Calculated properties

Task: estimate the RPBE result for a (001) slab of indium telluride In3Te (space group Imma).
Answer: WF 3.67 eV

Task: estimate the DFT (PBEsol) result for the (100) surface of LiBa4CaSi8B4O28 (space group Fmm2).
Answer: WF 6.54 eV

Task: estimate the r2SCAN+rVV10 result for a (010) slab of tantalum nickel boride TaNiB (space group Cmcm) (spin-unpolarized).
Answer: WF 5.15 eV

Q: What does r2SCAN+rVV10 give for the (110) surface of Nb3Ge (space group P42/n)?
A: The WF is 3.76 eV.